## SiO2(101) (α-cristobalite, 4.9 single silanols/nm²), band of the rock of CH3 bonded to C (mixed with the twist of CH2 bonded to C and Zn; the higher in wavenumber of 2 such; one mode per cell) at the reacting site after the step O-SiMe3* + ZnEt2 → O-ZnEt* + SiMe3Et (earlier: SiMe3(NMe2) binds at O-H and loses NMe2 as HNMe2), 1.6 nm² cell
PBEsol results
remark: not checked against measurements; the product may have lower forms; rough, from few k-points
in-plane infrared intensity I_x + I_y per cell: 6.9 km/mol

## AlRh (Pm-3m, no. 221), vacancy-mediated migration of bismuth, on Rh's site, paired with a vacancy of Rh, rich limits set by the pure elements or spontaneous vacancies, ignoring other compounds
optB86b-vdW on r²SCAN geometries results
remark: the same calculation in r2SCAN missed its lab check; may not be converged with the cell's size; an upper bound; diffusion in real samples may be far faster
Rh-rich activation energy for diffusion via equilibrium vacancies: 4.52 eV
Al-rich activation energy for diffusion via equilibrium vacancies: 2.79 eV

## CH2CH2OH(ads) on Rh(111) precovered with cyclopentadienyl (Cp) groups at 1.9 per nm², 1.57 nm² cell
RPBE//rev-vdW-DF2 results
remark: the same calculation in rev-vdW-DF2 missed its lab check on clean surfaces; the clean surface's cell may differ in width
adsorption energy relative to that on the clean surface (positive = destabilized): 0.30 eV

## reaction Co(tmeda)Cl2* + B* → Co(tmeda)Cl* + BCl* on Co(0001), tmeda: tetramethylethylenediamine
optB88-vdW//rev-vdW-DF2 results
remark: the same calculation in rev-vdW-DF2 missed its lab check; a bond is so stretched that an adsorbate may be little more than its pieces; the path may not begin at the reactant's pose; only an estimate, as no saddle converged; further bonds break past the saddle
E_TS − E_IS, with the reactants adsorbed separately as the initial state: 0.98 eV

## Nb4N3 (I4/mmm, no. 139), vacancy-mediated migration of osmium, on Nb's site, paired with a vacancy of Nb, rich limits set by the pure elements or spontaneous vacancies, ignoring other compounds
PBEsol on r²SCAN geometries results
remark: the same calculation in r2SCAN missed its lab check; diffusion in real samples may be far faster
Nb-rich activation energy for diffusion via equilibrium vacancies: 5.28 eV
N-rich activation energy for diffusion via equilibrium vacancies: 3.24 eV

## N on O's site near the interface of amorphous SiO2 on amorphous InGaZnO4 (model 2), 1.5 Å into the amorphous InGaZnO4 from interface 1
HSE06 results
remark: one site in one model; a metastable level; the glass itself may hold the carrier; the defect moves or rebonds away from this site; an unsure charge correction; this method missed its lab check
Fermi level above the amorphous InGaZnO4 VBM at which charge states +4 and +3 have equal formation energy: 2.54 eV
Fermi level above the amorphous InGaZnO4 VBM at which charge states +3 and +2 have equal formation energy: 2.18 eV

## CH3CH2OH* dissociation to CH2CH2OH* and H* on Ru(0001) with 1.9 preadsorbed methylcyclopentadienyl groups per nm², 1.59 nm² cell
r²SCAN+rVV10//rev-vdW-DF2 results
remark: the same calculation in rev-vdW-DF2 missed its lab check on clean surfaces' barriers; the clean surface's cell may differ in width
ΔE_TS relative to the clean surface (gas-phase reference for both): 0.47 eV

## formation of [Ga(C10H12N2O8)]⁻ from aqueous [Ga(C10H13N2O8)(H2O)] with release of H2O and H⁺, ligand, in any protonation state: ethylenediaminetetraacetate
ωB97M-V/SMD//B3LYP-D4 with no outer waters and a literature proton hydration energy results
remark: this method missed its lab check; the method's mean absolute error on like measurements is 4.1 log units
ionisation constant pKa at 25 °C: -5.1
Δ_rG° at 25 °C: -29.1 kJ/mol

## indium zinc oxide (amorphous, 2 In per 1 Zn), In atom (neighbours O at 2.04, 2.05, 2.15, 2.31 and 2.34 Å; nearest metal In at 3.32 Å; 2.58 Å from the defect) at interstitial H (charge +1; as a hydroxyl; nearest metals In at 2.6 Å, In at 2.7 Å, In at 2.8 Å, In at 2.9 Å and In at 3.0 Å)
r²SCAN results
remark: not checked against measurements; a learned potential made the glass; without the cell's charged background, about 0.2 eV higher per unit of positive charge; with the core hole its sign may differ
initial-state In 1s binding energy relative to the average for indium in the defect-free film: 0.56 eV
In 1s binding energy shift in the initial-state approximation, relative to the same atom without the defect: 0.44 eV

## rutile GeO2 (P42/mnm, no. 136), missing oxygen atom, net spin 0 μB at charge +2 and 1 μB at charge +1
DD-r²SCAN results
remark: one charge is never the lowest (negative U); such values missed their lab check
E_abs for electron photoemission to the conduction band from q = +1 (vertical): 3.07 eV
vertical transition energy for radiative hole capture, initial charge state +1: 1.93 eV

## solid Os3(CO)10ClH, molecular crystal, space group P-1, 2 formula units per primitive cell
r²SCAN-D4//rev-vdW-DF2 results
remark: the same calculation in rev-vdW-DF2 missed its lab check on differences between like compounds; melting and decomposition are ignored; this method overstates metal-organics' vapor pressures, on average over tenfold
common logarithm of the equilibrium vapor pressure in Pa at 0 °C: -1.2
common logarithm of the equilibrium vapor pressure in Pa at 25 °C: 0.4
common logarithm of the equilibrium vapor pressure in Pa at 50 °C: 1.8
common logarithm of the equilibrium vapor pressure in Pa at 100 °C: 4.0
sublimation temperature at 1 Torr vapor pressure: 330 K

## gas-phase reaction Hf(tBu)(OMe)3 → Hf(OMe)3 + tBu
a collision-limit estimate on PBE0-D3(BJ) results
remark: not checked against measurements
log10 of the upper limit to the high-pressure-limit rate constant (s⁻¹) at 200 °C: -7.5
log10 of the upper limit to the high-pressure-limit rate constant (s⁻¹) at 300 °C: -2.6
log10 of the upper limit to the high-pressure-limit rate constant (s⁻¹) at 400 °C: 0.9